Calculated properties

[vdW-DF-C09] LaTaO4 (#88), (101) facet, 9.7-Å-thick slab (remark: doubtful: it includes the strain energy of another functional's geometry): surface energy = 1.27 J/m2
[GGA-PBEsol] KCO2H (#63), (100) facet, 11.7-Å-thick slab: ionization energy = 6.80 eV
[r2SCAN+D3(BJ)] ordered In0.5Ga0.5As (#25), Al_In (site 1 of 2), 1 out of 6: substitution energy E_sub = -0.53 eV
[rev-vdW-DF2] ordered Sn1.5Si0.5S3 (#146): m_h* (harmonic average over directions) = 0.913 m_0, mixing enthalpy with respect to R-3 Si2S3 and R-3 Sn2S3 = -43.55 meV atom⁻¹